C6H15N3O7 in No. 4 | r²SCAN+rVV10 | mean Bader basin volume (C): 7.1 Å³ | mean Bader basin volume (H): 4.4 Å³ | mean Bader basin volume (O): 16.4 Å³ | mean Bader basin volume (N): 10.2 Å³
Ta3NbV4O20 in No. 6 | HSE06 | theoretical least direct gap: 3.50 eV | theoretical band gap with spin-orbit coupling: 3.46 eV | theoretical least direct gap with spin-orbit coupling: 3.49 eV
Cs4RbCl5 in Immm | r²SCAN+rVV10 shifted to the HSE06 gap | onset of direct absorption at 1 per μm: 6.30 eV | theoretical onset above band gap: 0.06 eV | onset of direct absorption at 10 per μm: 6.77 eV | direct absorption at 589 nm: 0.00 per μm | efficiency of an ideal solar cell 0.5 μm thick by direct absorption: 0.0 %
La6Al3Se14 in No. 143 | r²SCAN+rVV10 | nearest neighbours (Al–Se): 2.34 Å | nearest neighbours (La–Se): 2.99 Å
Sc5As4Se in No. 71 | r2SCAN | shear modulus: 63.1 GPa | Young's modulus: 154 GPa | Poisson ratio: 0.22 | density: 4.89 g/cm³ | hydrostatic bulk modulus: 91.4 GPa | universal anisotropy index: 0.33
Fe4Ti2O9 in No. 2 | r²SCAN+U | bulk modulus: 192 GPa
Sr2Pd4Ga3Sn in No. 115 | r2SCAN | resistivity times mean free path along worst axis: 29.5 ×10⁻¹⁶ Ω m²
Zr8C4N3 in No. 12 | r2SCAN | absorption of a small sphere in water (400 to 700 nm): 20 μm²/μm³ | absorption of a small sphere in water (700 to 1350 nm): 7.2 μm²/μm³
Ge2Se3S in No. 8 | r²SCAN+SOC | valence spin splitting: 17 meV | conduction spin splitting: 0.00 meV
Mn2AtBr3 in No. 164 | r²SCAN+U+rVV10 | formation energy: -1.08 eV/atom
Freon 12 in No. 43 | r²SCAN+rVV10 | bulk over shear modulus: 2.64 | longitudinal sound speed: 2.53 km/s | transverse sound speed: 1.27 km/s | mean sound speed: 1.42 km/s | Debye temperature: 160 K | minimum lattice thermal conductivity: 0.40 W/(m K)
Eu7Au3 in P63mc | r2SCAN | states at the Fermi level: 1.09 per eV per atom
KLiBe2Cl6 in R-3 | HSE06 | theoretical least direct gap: 7.30 eV | theoretical band gap with spin-orbit coupling: 7.26 eV
TaCo3Ga2 in No. 164 | r2SCAN | unscreened plasma energy of free electrons: 2.18 eV | least unscreened plasma energy over polarisations: 2.06 eV | lowest plasmon: 16.83 eV | sunlight absorbed by an opaque piece: 49 % | daylight through a 10 nm film: 21 % | width of hyperbolic range: 0.00 eV
LiV2O6H in C2/c | r2SCAN | field gradient Vzz (Li): -0.097 ×10²¹ V/m² | field gradient's asymmetry (Li): 0.55 | quadrupole coupling size (Li): 0.093 MHz | highest NQR line (Li): 0.049 MHz | field gradient Vzz (V): -3.38 ×10²¹ V/m² | field gradient's asymmetry (V): 0.59
hexagonal gadolinium trichloride | r2SCAN | theoretical least direct gap: 3.45 eV
HfZrB4 in No. 191 | r2SCAN | electrons per atom (filled shells, Hf 5d): 3.0 | band centre from the Fermi level (filled shells, Hf 5d): -4.31 eV | electrons per atom (filled shells, Zr 4d): 3.0 | band centre from the Fermi level (filled shells, Zr 4d): -3.78 eV | electrons per atom (filled shells, B 2p): 2.5 | band centre from the Fermi level (filled shells, B 2p): -5.12 eV
Ba2Co2As2N in No. 2 | r2SCAN | mean Bader basin volume (Ba): 26.0 Å³ | mean Bader basin volume (Co): 13.8 Å³ | mean Bader basin volume (As): 27.8 Å³ | mean Bader basin volume (N): 14.0 Å³
CaNi3PtB in No. 191 | r2SCAN | nearest neighbours (Ni–B): 1.99 Å | nearest neighbours (Ni–Pt): 2.60 Å | nearest neighbours (Ca–Ni): 2.88 Å | nearest neighbours (Ca–Pt): 2.94 Å
CaPt4Si2 in No. 136 | r2SCAN | resistivity times mean free path along worst axis: 23.1 ×10⁻¹⁶ Ω m²
tetrafluorobenzene in No. 15 | r²SCAN+rVV10 shifted to the HSE06 gap | onset of direct absorption at 1 per μm: 5.13 eV | theoretical onset above band gap: 0.29 eV | onset of direct absorption at 10 per μm: 5.29 eV | direct absorption at 589 nm: 0.00 per μm | efficiency of an ideal solar cell 0.5 μm thick by direct absorption: 0.0 %
Sc4AsTeSe2 in No. 10 | r2SCAN | absorption of a small sphere in water (400 to 700 nm): 16 μm²/μm³ | absorption of a small sphere in water (700 to 1350 nm): 16 μm²/μm³
TlUS3 in No. 221 | HSE06 | theoretical band gap: 1.62 eV
BaIrSn2 in Cmcm | r2SCAN | states at the Fermi level: 0.43 per eV per atom